Calculated properties

CoCrLa₂O₆ (R3̄, #148) by r²SCAN+U -> μ_Co 0.06 μB, μ_Cr 2.38 μB